Calculated properties

When the neutral In_Ga defect in a sheet of ordered In₀.₅Ga₀.₅Se (48-atom simulation cell, with respect to the elemental phases) is calculated with GGA-PBEsol, the formation energy is 0.12 eV. When a (001) surface slab of nickel monosilicide (thickness t ≈ 11 Å) is calculated with LDA, the work function is 4.65 eV. We ran GGA-PBE on HfZr₃Si₄S₄ in No. 107 and found that its volume is 17.1 Å³ per atom. When the (11-20) Zn₂AsBr surface in No. 160 (4.1 Å thick) is calculated with PBEsol+D3(BJ), the electron affinity is 2.98 eV. When a two-dimensional (2D) nanosheet of 1T-hafnium disulphide (3-layer slab) is calculated with PBE+D3(BJ), the cleavage energy is 0.41 J/m². We ran GGA-PBE on a (110) surface slab of potassium chloride (roughly 11 Å in thickness, outermost K sites occupied by Rb) and found that its mean distance to the nearest neighbour is 3.165 Å, its height between the outermost atoms is 9.115 Å and its distance from a replaced site to the nearest atom of the rest of the film is 3.176 Å. When the (100) surface of Li2Mg in Cmcm (4.9 Å film) is calculated with PBE+D3(BJ), the density of states within about 0.2 eV of the Fermi level is 0.520 states/eV per atom. We ran SevenNet-0 (machine-learned potential) on LaMnAs in No. 129 (remark: without LO-TO splitting) and found that its highest zone-center phonon frequency is 201 cm⁻¹. When the Cl_Te defect (site 4 of 4) in a sheet of Ga₃Te₂Se (on 1 of 12 sublattice sites) is calculated with LDA (remark: doubtful: the k-mesh, or the interpolation on it, may be too coarse), the work function is 3.87 eV. We ran GGA-PBE on CuAu-ordered GaSb₀.₅As₀.₅ (remark: doubtful: it includes the strain energy of another functional's geometry) and found that its energy of mixing from GaAs and GaSb in the F-43m structure is 27.65 meV/atom. We ran GGA-PBEsol on the neutral V_Sn defect (site 2 of 2) in ordered Sn₀.₇₅Si₀.₂₅O₂ in No. 65 (supercell of 24 atoms) and found that its net spin moment of the cell is 4 μB and its largest spin moment on one atom is 0.568 μB. When the Hg_In defect in Cu₂InGaO₄ in No. 164 (on 1 of 4 sublattice sites) is calculated with PBE+D3(BJ) (remark: doubtful: the run may have ended in a false, metastable or unconverged electronic or spin state), the net spin moment of the cell is 0.011 μB and the largest spin moment on one atom is 0.001 μB. We ran HSE06@PBE on the (100) ordered Hf₀.₅Zr₀.₅O₂ surface in No. 65 (13.8 Å thick) and found that its electron affinity is 2.94 eV. When Sr₂TiSnO₆ in No. 225 is calculated with GGA-PBEsol, the formation energy is -2.76 eV per atom. When thortveitite-type Mn2P2O7 in C2/m is calculated with GGA-PBE, the mean distance from P to its 4 nearest neighbours is 1.555 Å. When the neutral V_Ti defect in TiSiC₂ in No. 160 (supercell of 28 atoms) is calculated with GGA-PBEsol, the mean outward shift of the defect site's first shell of neighbours is 0.034 Å and the largest shift of a host atom is 0.204 Å.